{"compound": "H_O (one H on an O site) in amorphous In-Ga-Zn oxide with In:Ga:Zn = 4:2:3", "system": "charge 0, with H bonded to Zn at 1.57 Å, In at 2.16 Å, and 2.81 Å from the nearest O", "method": "r²SCAN", "remark": "a learned potential made the glass", "q_Bader(H) [e]": -0.43}